Simulation summary

HfAl₂O₅ glass, reaction Hf-O + NH3 → Hf-NH2 + H-O of one molecule with one Hf-O bond, at a 2.12 Å Hf–O bond taken as representative, attacked Hf coordinated to 6 O, leaving O to 2 Al and 1 Hf at angles of 117° and 132° to the bond, IS with the molecule adjacent by r2SCAN+rVV10 (remark: a learned potential made the glass; other bonds change too) -> distance between the attacked Hf and the leaving O 2.12 Å, separation between the Hf under attack and the incoming molecule's N 3.33 Å, interatomic distance between the reacting molecule's N and the migrating H 1.02 Å, leaving O–transferred H separation 2.59 Å